First-principles data

Ir(C<sub>2</sub>H<sub>4</sub>)<sub>2</sub>(acac)/NH<sub>3</sub>/H<sub>2</sub> ABC-type thermal ALD process for Ir on Ir(111), doses: 10 Pa for 2 s then 100 Pa for 10 s then 100 Pa for 10 s, with 5 s purges, acac: acetylacetonate | a mean-field microkinetic model on r²SCAN+rVV10//rev-vdW-DF2 (worse than guessing on published processes) (remark: this model missed its lab check; the model has no sink for the precursor's carbon, so any that stays limits growth; no growth of Ir, with solid C favoured; that may be false, as this functional puts deposition too far uphill; not yet steady) | net Ir growth per cycle at 100 °C 0.013 atoms/nm²